ytterbium bismuth antimonide (YbBiSb) (space group Amm2), Ge_Sb (next to 4 Bi, 2 Sb and 6 Yb), substituted fraction x = 1/12 | PBE | substitution energy 0.37 eV
GeSi6C (space group Pm), As_Ge, substituted fraction x = 1/4 | PBEsol | substitution energy 0.39 eV
GaAlB4N6 (space group Cm), Zn substituting for Al, 1 in 6 | PBE | substitution energy 4.12 eV
titanium tungsten aluminum carbide (TiW3Al2C2) (space group P3m1), vanadium replacing W (site 2 of 3), substituted fraction x = 1/12 | MACE-MPA-0 (machine-learned potential) | substitution energy -1.17 eV
Pb3S2Se (space group P-3m1), Te_Se, substituted fraction x = 1/4 | MACE-MPA-0 (machine-learned potential) | substitution energy 0.51 eV
titanium rhenium silicide (TiReSi) (space group P31m), Mo_Re, substituted fraction x = 1/9 | PET-OMat-S (machine-learned potential) | substitution energy 0.22 eV
NaSrIn3P4 (space group P-43m), Cd substituting for Na, 1 in 4 | PET-OMat-S+D3(BJ) (machine-learned potential) | substitution energy 0.55 eV
magnesium cadmium zinc oxide (Mg2CdZnO4) (space group P4/mmm), Na_Mg, substituted fraction x = 1/8 | PET-OMat-S (machine-learned potential) | substitution energy 2.32 eV
SnGe7Se8 (space group Cm), Cl_Se (site 6 of 6), substituted fraction x = 1/16 | r²SCAN+rVV10 | substitution energy 0.28 eV
Hf4TiC2N3 (space group Cm), Zr_Hf (site 2 of 4), substituted fraction x = 1/12 | r²SCAN | substitution energy 0.20 eV
tungsten niobium silicide (WNbSi4) (space group C2/m), Ta_Nb, substituted fraction x = 1/6 | LDA (remark: doubtful: it includes the strain energy of another functional's geometry) | substitution energy 0.18 eV
Zr6CN3 (space group R3), S substituting for N (site 1 of 3), 1 in 9 | r²SCAN (remark: doubtful: it includes the strain energy of another functional's geometry) | substitution energy 0.99 eV